Computed values

Pb2MoO5 (I4mm); r2SCAN; median optical excitation energy 6.271 eV
BaSrBi<sub>2</sub>Cu<sub>2</sub>S<sub>6</sub> (Amm2, orthorhombic); HSE06; median optical excitation energy 5.642 eV
AlGaSeSTe (Cc, monoclinic); r2SCAN; median optical excitation energy 5.758 eV; formation energy referenced to the Cc phases of Ga<sub>2</sub>SeSTe and Al<sub>2</sub>SeSTe 8.677 meV per atom
SrO<sub>2</sub> (strontium peroxide) (Pnma, orthorhombic); MGGAC; median optical excitation energy 10.74 eV
Sn<sub>4</sub>Hg<sub>2</sub>S<sub>3</sub>Te<sub>3</sub> (Pm, monoclinic); SCAN+rVV10; median optical excitation energy 2.157 eV
In<sub>2</sub>S<sub>3</sub> (indium sulfide) (Cc, monoclinic); HSE06; median optical excitation energy 6.857 eV
CaSnP2O8 (C2/m); r2SCAN0; median optical excitation energy 15.10 eV
Na<sub>3</sub>AgAl<sub>2</sub>B<sub>2</sub>S<sub>8</sub> (C2, monoclinic); HSE06; median optical excitation energy 7.619 eV